Simulation summary

SrNbO3 (Pnma) by r2SCAN → Sr root mean square displacement (1D RMSD) at 298 K 0.093 Å, Nb root mean square displacement (1D RMSD) at 298 K 0.052 Å, O root mean square displacement (1D RMSD) at 298 K 0.087 Å
Sr3BiN (P6_3/mmc, #194) by r2SCAN+rVV10 → rms vibrational amplitude of strontium in the c direction at 298 K 0.130 Å, rms vibrational amplitude of strontium in a direction perpendicular to c at 298 K 0.109 Å, rms vibrational amplitude of bismuth in the c direction at 298 K 0.136 Å, rms vibrational amplitude of bismuth in a direction perpendicular to c at 298 K 0.106 Å, rms vibrational amplitude of nitrogen in the c direction at 298 K 0.108 Å, rms vibrational amplitude of nitrogen in a direction perpendicular to c at 298 K 0.103 Å